| Compound | System | Functional | Remark | Result |
|---|---|---|---|---|
| InGaZnO₄ in a low-density amorphous state at 4.75 g/cm³ | Zn atom (neighbours O at 1.78, 1.79 and 2.34 Å; nearest metal In at 2.96 Å; 2.69 Å from the defect) at an O vacancy (charge +1; the missing O was bonded to 2 In and 1 Zn; nearest metals In at 2.0 Å, In at 2.5 Å, Zn at 2.7 Å, Ga at 3.3 Å and In at 3.6 Å) | r2SCAN | not checked against measurements; a learned potential made the glass; the isotropic part lacks core polarization; this form is never the stable one in HSE06 | A_iso(⁶⁷Zn) -31.3 MHz; ⁶⁷Zn HFC tensor principal value of least magnitude -25.8 MHz; intermediate-magnitude ⁶⁷Zn A-tensor principal component -29.5 MHz; ⁶⁷Zn HFC tensor principal value of greatest magnitude -38.6 MHz |
| α-cristobalite SiO₂(101) surface with 4.9 single silanol groups per nm² | O atom (in C6H18HfMgN3O; bonded to Hf and Mg; accepting an H bond from O) of the adsorbed product of the step Mg-O-H* + Hf(NMe2)4 → Mg-O-Hf(NMe2)3* + HNMe2 (earlier: MgCp2 binds at O-H and loses Cp as CpH, then H2O replaces the grafted group's Cp with OH, releasing CpH), θ = 0.61 nm⁻² | HSE06 ΔSCF on r2SCAN+rVV10 geometries | not checked against measurements; the product may have lower forms | O 1s binding energy shift relative to O bonded to 2 H in gas-phase H₂O -4.58 eV |